Computed values

YNi$_{6}$Si$_{4}$ in P-6m2 | DFT-r2SCAN | colour CIELAB (L*): 75 | colour CIELAB (a*): -1 | colour CIELAB (b*): 6 | colour CIELAB (C*): 6
Mg$_{8}$AuGa$_{2}$ in Immm | DFT-r2SCAN | colour CIELAB (L*): 89 | colour CIELAB (a*): -1 | colour CIELAB (b*): -1 | colour CIELAB (C*): 1
TiZnGa$_{2}$ in P4/mmm | DFT-r2SCAN | colour CIELAB (L*): 78 | colour CIELAB (a*): -3 | colour CIELAB (b*): 0.00 | colour CIELAB (C*): 3
ScRuIn in Cmcm | DFT-r2SCAN | colour CIELAB (L*): 78 | colour CIELAB (a*): -3 | colour CIELAB (b*): 1 | colour CIELAB (C*): 3
Ba2Pd6SnAs in R-3m | DFT-r2SCAN | colour CIELAB (L*): 75 | colour CIELAB (a*): 1 | colour CIELAB (b*): 0.00 | colour CIELAB (C*): 1
Ba$_{2}$Ir$_{3}$PdSn$_{4}$ in P-4m2 | DFT-r2SCAN | colour CIELAB (L*): 77 | colour CIELAB (a*): -1 | colour CIELAB (b*): 10 | colour CIELAB (C*): 10
Sr2Ga3Si in P-6m2 | DFT-r2SCAN | colour CIELAB (L*): 67 | colour CIELAB (a*): 4 | colour CIELAB (b*): -14 | colour CIELAB (C*): 14
Tc$_{3}$Ir in P6$_{3}$/mmc | DFT-r2SCAN | colour CIELAB (L*): 82 | colour CIELAB (a*): 0.00 | colour CIELAB (b*): -7 | colour CIELAB (C*): 7
HfPd$_{3}$Au$_{2}$ in Cmmm | DFT-r2SCAN | colour CIELAB (L*): 78 | colour CIELAB (a*): 0.00 | colour CIELAB (b*): 0.00 | colour CIELAB (C*): 0.00
Sr2Pt4ZnSb3 in P-4m2 | DFT-r2SCAN | colour CIELAB (L*): 77 | colour CIELAB (a*): -2 | colour CIELAB (b*): 5 | colour CIELAB (C*): 5
Pt$_{3}$B in Imm2 | DFT-r2SCAN | colour CIELAB (L*): 81 | colour CIELAB (a*): 1 | colour CIELAB (b*): 8 | colour CIELAB (C*): 8
LaCu$_{4}$Ge$_{2}$ in Cmmm | DFT-r2SCAN | colour CIELAB (L*): 78 | colour CIELAB (a*): -1 | colour CIELAB (b*): 5 | colour CIELAB (C*): 5